Computed values

stannite-type Cu2ZnSiTe4, temperature: 600, bands: hse06, carriers: holes, doping: 19; AMSET without the carriers' screening of phonons (r2SCAN's bands fitted to HSE06's, with spin-orbit coupling); p-type carrier mobility at 600 K computed with AMSET: 116 cm²/(V s); hole drift mobility along the second-best axis at T = 600 K from AMSET: 112 cm²/(V s); polar optical phonon (POP) fraction of intrinsic hole scattering at 600 K: 90 %; inverse hole lifetime due to polar phonons in the impurity-free crystal at 600 K: 30.3 per ps; μp from AMSET at 600 K and 10¹⁹ holes/cm³: 83 cm²/(V s); electrical conductivity σ computed with AMSET for 10¹⁹ cm⁻³ hole doping at 600 K: 133 S/cm